First-principles data

Within TM, RbEuS₂O₈ (C2/c) is found to have a highest spin moment of any atom of 5.915 Bohr magnetons.
Within HSE06, the (100) Mg₄MnSTe₄ surface (I4̄) (4.9 Å film) is found to have a highest spin moment of any atom of 4.574 Bohr magnetons.
Nb_Si in wurtzite-derived BeSiN₂ (1 in 8) was studied in PBEsol (remark: doubtful: two programs disagree under PBEsol), where its highest spin moment of any atom equals 0.432 Bohr magnetons.
Within vdW-DF-cx, a (100) film of Cs2MoOF5 (about 10 Å thick ({110} on the underlying cubic axes)) is found to have a highest spin moment of any atom of 0.809 Bohr magnetons.
Within HSE06, the (010) Rb₂TiF₅ surface (Immm) (9.5 Å film) is found to have a highest spin moment of any atom of 0.800 Bohr magnetons.
the (100) LaFe₂AlO₆ surface (Imm2) (8.4 Å film) was studied in r2SCAN, where its highest spin moment of any atom equals 3.991 Bohr magnetons.
Within HLE17, SrCuF₄ (I4/mcm) is found to have a highest spin moment of any atom of 0.688 Bohr magnetons.
Within r2SCAN, the (100) Ni₂Ge₃O₈ surface (C2/m) (14.1 Å film) is found to have a highest spin moment of any atom of 1.681 Bohr magnetons.